Simulation summary

GeSiO4 in Pmn21, +0.8% biaxial strain in the (001) plane by rigid-ion Morse (force field) -> elastic strain energy 1.947 meV per atom, mean in-plane stress (negative in compression) 4.411 GPa
Al1 N5 Sc4 in C2/m, no. 12, (010) biaxial strain, ε = -2% by DFT-PBE -> elastic strain energy 13.54 meV per atom, mean in-plane stress (negative in compression) -9.944 GPa
MoSTe, sheet, +2% uniaxial strain along a shortest lattice vector by Stillinger-Weber (force field) -> elastic strain energy 2.987 meV per atom, uniaxial stress (tension positive) 1.439 N/m
Cu3 Ni2 in R3̄m, no. 166, +3% uniaxial strain parallel to [0001] by EAM (force field) -> elastic strain energy 7.889 meV per atom, stress along the uniaxial loading direction (positive for tension) 7.404 GPa
Cd3 Hg2 S2 Te3 in Cm, no. 8, (001) biaxial strain, ε = +1.5% by PBE+D3(BJ) -> elastic strain energy 1.678 meV per atom, mean in-plane stress (negative in compression) 0.567 GPa
As2 Ga1 In1 in Aem2, no. 39, -1% uniaxial strain parallel to [001] by DFT-PBEsol -> elastic strain energy 0.437 meV per atom, stress along the uniaxial loading direction (positive for tension) -0.499 GPa
Ba2ScTaO6 in P4/mmm, -2.4% biaxial strain in the (001) plane by PET-OMat-S (machine-learned potential) -> elastic strain energy 17.92 meV per atom, mean in-plane stress (negative in compression) -8.705 GPa
Cl5 K3 Rb2 in C2/m, no. 12, (010) biaxial strain, ε = -1.2% by SevenNet-0 (machine-learned potential) -> elastic strain energy 0.747 meV per atom, mean in-plane stress (negative in compression) -0.344 GPa
H1 S2 Sc1 in Cmc2₁, no. 36, (010)-plane biaxial strain: +1.5%, cell clamped out of plane by PBE+D3(BJ) -> elastic strain energy 3.237 meV per atom, mean in-plane stress (negative in compression) 1.906 GPa
La3 Nb1 O7 in Cmcm, no. 63, -2.4% uniaxial strain parallel to [100] by PET-MAD-S 1.6 (machine-learned potential) -> elastic strain energy 4.212 meV per atom, stress along the uniaxial loading direction (positive for tension) -3.672 GPa
alpha-diiron trioxide, (0001) biaxial strain, ε = +1.5% by DFT-PBE -> elastic strain energy 3.911 meV per atom, mean in-plane stress (negative in compression) 4.346 GPa
B1 calcium monotelluride, under uniaxial strain of +2% in the [001] direction, other dimensions fixed by DFT (r2SCAN) -> elastic strain energy 3.276 meV per atom, stress along the uniaxial loading direction (positive for tension) 1.600 GPa
Ge6 Si1 Sn1 in P3m1, no. 156, -1.5% uniaxial strain parallel to [0001] by PET-MAD-S 1.6 (machine-learned potential) -> elastic strain energy 1.893 meV per atom, stress along the uniaxial loading direction (positive for tension) -1.739 GPa
Mo1 S8 W3 in P6̄m2, no. 187, +0.5% uniaxial strain parallel to [11̄00] by GFN1-xTB (tight binding) -> elastic strain energy 0.242 meV per atom, stress along the uniaxial loading direction (positive for tension) 0.892 GPa
tantalum heminitride in P3̄1m, no. 162, under uniaxial strain of +2.4% in the [0001] direction, other dimensions fixed by DFT-PBE (remark: doubtful) -> elastic strain energy 10.31 meV per atom
Al5 Ga1 P6 in P31m, no. 157, (0001) biaxial strain, ε = -1.6% by GFN1-xTB (tight binding) -> elastic strain energy 5.637 meV per atom, mean in-plane stress (negative in compression) -2.700 GPa
Hf2 S7 Se1 Sn2 in P1, no. 1, (001) biaxial strain, ε = +1.5% by DFT-PBEsol -> elastic strain energy 3.688 meV per atom, mean in-plane stress (negative in compression) 1.992 GPa
CuSnO2, sheet, +1.6% uniaxial strain in its plane, at right angles to a shortest lattice vector, other dimensions held by PET-OMAD-S (machine-learned potential) -> elastic strain energy 1.968 meV per atom, uniaxial stress (tension positive) 1.074 N/m
face-centered cubic cobalt metal, -0.75% uniaxial strain parallel to [111] by MACE-MPA-0 (machine-learned potential) -> elastic strain energy 0.689 meV per atom, stress along the uniaxial loading direction (positive for tension) -2.716 GPa
Ti6CN5 in C2/m, -1.5% biaxial strain in the (001) plane by PET-OMat-S (machine-learned potential) -> elastic strain energy 7.870 meV per atom, mean in-plane stress (negative in compression) -8.856 GPa
rubidium tellurite in C2/m, no. 12, (010) biaxial strain, ε = +1% by PET-OMAD-S (machine-learned potential) -> elastic strain energy 0.605 meV per atom, mean in-plane stress (negative in compression) 0.343 GPa
chalcopyrite magnesium silicon nitride, +1.6% uniaxial strain parallel to [001] by hybrid DFT (HSE06) (remark: doubtful: it includes the strain energy of another functional's geometry) -> elastic strain energy 1.975 meV per atom
Fe1 Ni1 Pd1 Pt1 in Pmmm, no. 47, (010)-plane biaxial strain: -4.5%, cell clamped out of plane by SevenNet-l3i5 (machine-learned potential) -> elastic strain energy 70.77 meV per atom, mean in-plane stress (negative in compression) -19.95 GPa
β-silver bismuth diselenide, (101̄0) biaxial strain, ε = +0.8% by DFT-PBE -> elastic strain energy 0.615 meV per atom, mean in-plane stress (negative in compression) 0.608 GPa